First-principles data

compound & space group & system & method & computed lowest direct bandgap [eV] \\
\hline
Sn2CaK2S4 & C2/m & +2.4% (100) biaxial strain & r²SCAN0+SOC & 2.387 \\
Tl3Na2Br5 & C2/m & - & rev-vdW-DF2 & 2.763 \\